## AlGa<sub>3</sub>Sm<sub>4</sub>Sr<sub>4</sub>O<sub>16</sub> (space group Cm, No. 8)
rev-vdW-DF2 results
density: 6.67 g/cm³
energy above competing phases: 23 meV/atom

## CrICl (space group Pmmn, No. 59)
r²SCAN+rVV10 results
density: 4.08 g/cm³
energy above competing phases: 46 meV/atom
cohesive energy: 3.15 eV/atom

## LiZr2N3 (space group C2/c)
r2SCAN results
density: 5.47 g/cm³
energy above competing phases: 18 meV/atom
cohesive energy: 6.23 eV/atom

## C4H (space group P-3m1)
r²SCAN+rVV10 results
density: 2.75 g/cm³
energy above competing phases: 61 meV/atom
cohesive energy: 6.64 eV/atom

## HgFeTi<sub>2</sub> (space group P4/nmm, No. 129)
r2SCAN results
density: 8.96 g/cm³
energy above competing phases: 92 meV/atom
cohesive energy: 3.71 eV/atom
states at Fermi level: 0.73 per eV per atom

## Y<sub>2</sub>CaSb<sub>3</sub> (space group Immm, No. 71)
r2SCAN results
density: 5.25 g/cm³
energy above competing phases: 71 meV/atom
cohesive energy: 4.22 eV/atom
states at Fermi level: 0.47 per eV per atom

## CuAl (space group P213)
r2SCAN results
density: 5.65 g/cm³
energy above competing phases: 72 meV/atom
cohesive energy: 3.91 eV/atom
states at Fermi level: 0.24 per eV per atom
experimental value: CuAl (body-centered orthorhombic): density = 5.13 g/cm³

## Rh<sub>2</sub>CoTi (space group P4/mmm, No. 123)
r2SCAN results
density: 9.59 g/cm³
energy above competing phases: 49 meV/atom
cohesive energy: 5.61 eV/atom
states at Fermi level: 0.57 per eV per atom

## YHfPd6 (space group P63/mmc)
r2SCAN results
density: 11.43 g/cm³
energy above competing phases: 28 meV/atom
cohesive energy: 5.26 eV/atom
states at Fermi level: 0.17 per eV per atom

## Ac2O3 (space group P21/m)
r²SCAN+rVV10 results
density: 9.44 g/cm³
energy above competing phases: 98 meV/atom
cohesive energy: 6.78 eV/atom
experimental value: Ac2O3 (P-3m1): density = 9.19 g/cm³ (printed as specific gravity)

## In<sub>2</sub>PtPd (space group Fm-3m, No. 225)
r2SCAN results
density: 12.56 g/cm³
energy above competing phases: 60 meV/atom
cohesive energy: 4.19 eV/atom
states at Fermi level: 0.31 per eV per atom

## Ir<sub>3</sub>Cr (space group Pm-3m, No. 221)
r2SCAN results
density: 18.93 g/cm³
energy above competing phases: -38 meV/atom
cohesive energy: 6.46 eV/atom
states at Fermi level: 0.70 per eV per atom

## ZnCd<sub>2</sub>CaO<sub>4</sub> (space group R-3m, No. 166)
r2SCAN results
density: 6.65 g/cm³
energy above competing phases: 71 meV/atom
cohesive energy: 3.90 eV/atom

## Ta<sub>2</sub>Ba<sub>3</sub>S<sub>6</sub> (space group Pm, No. 6), spin polarization neglected
r²SCAN+rVV10 results
density: 5.24 g/cm³
cohesive energy: 5.57 eV/atom
states at Fermi level: 0.11 per eV per atom

## ZrPt7 (space group Fm-3m)
r2SCAN results
density: 19.12 g/cm³
energy above competing phases: 81 meV/atom
cohesive energy: 6.20 eV/atom
states at Fermi level: 1.04 per eV per atom

## Ba3BiO5 (space group P21)
r²SCAN+rVV10 results
density: 6.62 g/cm³
energy above competing phases: 34 meV/atom
cohesive energy: 4.97 eV/atom